First-principles data

[r²SCAN] Rb2PdSSe [C2/m, #12], C2/m configuration, 100% heteroatomic pairs: energy relative to the Imm2 order = 0.780 meV/atom
[HSE06+D3] C4H12CuN2O4 [P2_1/c, #14] (remark: doubtful): hole mass (harmonic mean over directions) = 4.518 m_e
[r²SCAN] ordered Ba0.25Ca0.75O [Cmmm, #65]: volume = 15.8 Å³/atom
[HSE06] rhombohedral KNbO3, -4.5% equibiaxial strain in (11-20): lattice constant c = 6.669 Å, density = 4.899 g/cm³, mean distance to the nearest neighbour = 2.020 Å, shortest distance from Nb to its first shell of neighbours = 1.863 Å, longest distance from Nb to its first shell of neighbours = 2.135 Å, strain normal to the (11-20) plane = 3.186 % [experiment: unstrained KNbO3 (orthorhombic, Amm2): density = 4.617 g/cm³]
[AM05] Ca2Fe2Cu [Immm, #71] (remark: not the ground state): density of states within about 0.2 eV of the Fermi level = 1.287 states/eV per atom, spin polarisation near the Fermi level = -67.40 %, largest spin moment on one atom = 2.303 μB
[r2SCAN+D3(BJ)] Zr3S2Se2Te2 [P3m1, #156], P3m1 configuration, 17% heteroatomic pairs: density = 5.272 g/cm³, mean distance to the nearest neighbour = 2.686 Å, lattice constant a = 3.801 Å, lattice constant c = 37.80 Å
[PBEsol] Ta6IrRh [Pm-3]: bulk modulus = 252 GPa
[PET-OMAD-S (machine-learned potential)] Mg6SSe2Te3 [Pm, #6]: shear modulus (Hill average) = 13.14 GPa, Young's modulus (Hill average) = 35.58 GPa, Poisson's ratio (Hill average) = 0.354, longitudinal speed of sound in a polycrystal = 4.101 km/s, transverse speed of sound in a polycrystal = 1.949 km/s, elastic Debye temperature = 213.1 K
[PBEsol] MnFe3Co [I4mm, #107]: magnetic moment = 2.05 μB/atom
[LDA] BaSr3S4 [P4/mmm]: hole mass (harmonic mean over directions) = 0.505 m_e
[r²SCAN] KAg2PSe4 [I222, #23] (remark: doubtful): electron effective mass = 0.77 m_e
[PET-MAD-S 1.6 (machine-learned potential)] Sr2Pt4AgSb3 [P-4m2, #115], uniaxial strain ε = -3% along [001]: energy relative to the unstrained cell = 3.382 meV/atom, uniaxial stress, positive in tension = -1.511 GPa